| compound | space group | case | method | remark | result | measured |
|---|---|---|---|---|---|---|
| V2IrNi2Si4 | P3m1 | +2% uniaxial strain along [0001], other dimensions held | rMS-RPBEl | - | density of electronic states g(E) within roughly 0.2 eV on either side of the Fermi level 0.430 states/eV per atom; spin polarisation near the Fermi level 34.84 %; largest local spin magnetic moment μ<sub>spin</sub> 0.781 μB | - |
| Sc<sub>5</sub>Ir<sub>4</sub>Ga intermetallic | P4/mmm | on the lattice of Sc5Co4Ga | vdW-DF2 | doubtful | density of electronic states g(E) within roughly 0.2 eV on either side of the Fermi level 0.295 states/eV per atom | - |
| Nb3S5Se | P3m1 | - | r2SCAN+D3(BJ) | - | density of electronic states g(E) within roughly 0.2 eV on either side of the Fermi level 0.925 states/eV per atom | - |
| Pt<sub>3</sub>Mn<sub>4</sub> intermetallic | R3 | - | PBEsol | not the ground state; doubtful: the cells may be in different spin or electronic states, so their differences needn't come from the stated change | density of electronic states g(E) within roughly 0.2 eV on either side of the Fermi level 1.047 states/eV per atom; spin polarisation near the Fermi level 30.66 %; largest local spin magnetic moment μ<sub>spin</sub> 3.544 μB | - |
| zirconium tin carbide MAX phase | P6<sub>3</sub>/mmc | - | r2SCAN | - | density of electronic states g(E) within roughly 0.2 eV on either side of the Fermi level 0.384 states/eV per atom; shear modulus (VRH average) 89.38 GPa; VRH Young's modulus 220.4 GPa; single-crystal elastic constant C11 248.4 GPa; single-crystal elastic constant C12 69.61 GPa; single-crystal elastic constant C13 86.79 GPa | Young's modulus 178 GPa (211 MAX phase) |
| MoSe<sub>2</sub> (molybdenum(IV) selenide) | P2<sub>1</sub>/m | - | r2SCAN+D3(BJ) | doubtful | density of electronic states g(E) within roughly 0.2 eV on either side of the Fermi level 0.164 states/eV per atom | - |
| Sc2SbSe | R-3m | on the lattice of Sc2SbTe | r2SCAN | - | density of electronic states g(E) within roughly 0.2 eV on either side of the Fermi level 0.560 states/eV per atom; average band velocity magnitude at E<sub>F</sub> 4.463 10⁵ m/s; shear modulus (VRH average) 33.87 GPa; VRH Young's modulus 81.35 GPa; single-crystal elastic constant C11 87.16 GPa; single-crystal elastic constant C12 21.68 GPa | - |
| IrCo5 | P-62m | - | r2SCAN+rVV10 | - | density of electronic states g(E) within roughly 0.2 eV on either side of the Fermi level 0.743 states/eV per atom; spin polarisation near the Fermi level -64.60 %; largest local spin magnetic moment μ<sub>spin</sub> 1.921 μB; μ<sub>orb</sub> of the most magnetic element 0.105 μB | - |
| NiPd5Si3 | I-4m2 | - | PBEsol | - | density of electronic states g(E) within roughly 0.2 eV on either side of the Fermi level 0.492 states/eV per atom; single-crystal elastic constant C11 253.4 GPa; single-crystal elastic constant C12 142.5 GPa; single-crystal elastic constant C13 144.3 GPa; single-crystal elastic constant C33 266.1 GPa; single-crystal elastic constant C44 45.49 GPa | - |
| RuCu<sub>3</sub>Al<sub>3</sub> intermetallic | R3m | - | OFR2 | - | density of electronic states g(E) within roughly 0.2 eV on either side of the Fermi level 0.503 states/eV per atom | - |
| Hf<sub>3</sub>SbN | Pm-3m | - | WC | - | density of electronic states g(E) within roughly 0.2 eV on either side of the Fermi level 1.363 states/eV per atom | - |
| tetragonal RuTa | - | +0.5% biaxial strain in the (100) plane | WC | - | density of electronic states g(E) within roughly 0.2 eV on either side of the Fermi level 1.014 states/eV per atom; average band velocity magnitude at E<sub>F</sub> 4.805 10⁵ m/s | - |
| Sm<sub>2</sub>Ni<sub>2</sub>In intermetallic | Cmmm | - | PBEsol | - | density of electronic states g(E) within roughly 0.2 eV on either side of the Fermi level 3.773 states/eV per atom; spin polarisation near the Fermi level 84.19 %; largest local spin magnetic moment μ<sub>spin</sub> 5.407 μB | - |
| Zr<sub>3</sub>GeP | Cmcm | - | PBEsol | - | density of electronic states g(E) within roughly 0.2 eV on either side of the Fermi level 0.650 states/eV per atom; shear modulus (VRH average) 44.23 GPa; VRH Young's modulus 118.2 GPa; polycrystalline Poisson's ratio ν (Hill average) 0.337; longitudinal sound velocity v<sub>l</sub> (polycrystalline) 5.275 km/s; S-wave velocity of the polycrystalline material 2.618 km/s | - |
| MoCo<sub>2</sub>Cu intermetallic | I4/mmm | - | HSE12s | - | density of electronic states g(E) within roughly 0.2 eV on either side of the Fermi level 0.441 states/eV per atom; average band velocity magnitude at E<sub>F</sub> 4.903 10⁵ m/s | - |
| La2PtAu | Pmc21 | - | PBEsol | - | density of electronic states g(E) within roughly 0.2 eV on either side of the Fermi level 0.796 states/eV per atom | - |
| Y2OsPt3Si4 | P-4m2 | -2.4% biaxial strain in the (001) plane | PBEsol | - | density of electronic states g(E) within roughly 0.2 eV on either side of the Fermi level 0.369 states/eV per atom; E(ε) − E(0) 16.30 meV atom⁻¹; average in-plane stress (tensile positive) -6.394 GPa | - |
| Fe<sub>4</sub>Pt<sub>3</sub>Ni intermetallic | Pmmm | - | r2SCAN | - | density of electronic states g(E) within roughly 0.2 eV on either side of the Fermi level 0.579 states/eV per atom; spin polarisation near the Fermi level -55.47 %; shear modulus (VRH average) 85.99 GPa; VRH Young's modulus 226.9 GPa; largest local spin magnetic moment μ<sub>spin</sub> 3.276 μB; polycrystalline Poisson's ratio ν (Hill average) 0.320 | - |
| WMoCo3Al3 | Pmm2 | - | PBEsol | doubtful: it relaxed to a cell whose proportions differ from the given one's by over 8% | density of electronic states g(E) within roughly 0.2 eV on either side of the Fermi level 0.948 states/eV per atom; spin polarisation near the Fermi level -10.30 %; largest local spin magnetic moment μ<sub>spin</sub> 0.616 μB | - |
| ordered ScTe<sub>0.75</sub>Se<sub>0.25</sub> | Cmmm | +2.4% uniaxial strain along [100] | TASK | - | density of electronic states g(E) within roughly 0.2 eV on either side of the Fermi level 0.591 states/eV per atom | - |
| InMgSb | R3m | -1.2% biaxial strain in the (0001) plane | r2SCAN | - | density of electronic states g(E) within roughly 0.2 eV on either side of the Fermi level 0.307 states/eV per atom; E(ε) − E(0) 1.542 meV atom⁻¹; average in-plane stress (tensile positive) -0.748 GPa | - |
| LaTiAl2O6 | P4/mmm | - | SCAN | - | density of electronic states g(E) within roughly 0.2 eV on either side of the Fermi level 0.128 states/eV per atom; spin polarisation near the Fermi level 100 %; largest local spin magnetic moment μ<sub>spin</sub> 1.026 μB | - |
| AlGaTe2 | P4/nmm | -1% biaxial strain in the (001) plane | v2-sregTM | doubtful: the k-mesh, or the interpolation on it, may be too coarse | density of electronic states g(E) within roughly 0.2 eV on either side of the Fermi level 0.443 states/eV per atom | - |
| Hf2MoCd | P4/mmm | - | HSE12s | - | density of electronic states g(E) within roughly 0.2 eV on either side of the Fermi level 0.533 states/eV per atom; average band velocity magnitude at E<sub>F</sub> 4.573 10⁵ m/s | - |
| NbV<sub>5</sub> intermetallic | P-3m1 | +2% uniaxial strain along [0001] | rSCAN | - | density of electronic states g(E) within roughly 0.2 eV on either side of the Fermi level 1.639 states/eV per atom | - |
| GdAu<sub>2</sub>Mg intermetallic | Fm-3m | on the lattice of GdAu2Li | PBEsol | - | density of electronic states g(E) within roughly 0.2 eV on either side of the Fermi level 0.615 states/eV per atom; average band velocity magnitude at E<sub>F</sub> 6.488 10⁵ m/s; spin polarisation near the Fermi level -3.11 %; shear modulus (VRH average) 19.25 GPa; VRH Young's modulus 54.43 GPa; single-crystal elastic constant C11 133.3 GPa | - |
| ZrRuCoAl | F-43m | on the lattice of ZrRuCoGa | PBEsol | - | density of electronic states g(E) within roughly 0.2 eV on either side of the Fermi level 0.162 states/eV per atom; average band velocity magnitude at E<sub>F</sub> 3.441 10⁵ m/s; shear modulus (VRH average) 98.74 GPa; VRH Young's modulus 253.9 GPa; single-crystal elastic constant C11 336.1 GPa; single-crystal elastic constant C12 127.9 GPa | - |
| SnSbO<sub>4</sub> | I-4m2 | - | r2SCAN | - | density of electronic states g(E) within roughly 0.2 eV on either side of the Fermi level 0.183 states/eV per atom | - |
| calcium indium arsenide (CaIn<sub>2</sub>As) | P4/mmm | - | r2SCAN | - | density of electronic states g(E) within roughly 0.2 eV on either side of the Fermi level 0.358 states/eV per atom; average band velocity magnitude at E<sub>F</sub> 8.469 10⁵ m/s | - |
| ZrSnSe2Te2 | P-3m1 | +3% biaxial strain in the (0001) plane | rev-vdW-DF2 | - | density of electronic states g(E) within roughly 0.2 eV on either side of the Fermi level 0.325 states/eV per atom; E(ε) − E(0) 14.87 meV atom⁻¹; average in-plane stress (tensile positive) 2.628 GPa | - |
| VPd<sub>7</sub> intermetallic | I4/mmm | +3% biaxial strain in the (110) plane, other dimensions held | r2SCAN | doubtful: the average over energy may be far from the value at the Fermi level itself, and can even change the other way | density of electronic states g(E) within roughly 0.2 eV on either side of the Fermi level 0.952 states/eV per atom | - |
| ZrIr6Al | P4/mmm | -1% uniaxial strain along [001] | PBEsol | - | density of electronic states g(E) within roughly 0.2 eV on either side of the Fermi level 0.836 states/eV per atom; E(ε) − E(0) 0.969 meV atom⁻¹; tension-positive uniaxial stress -2.330 GPa | - |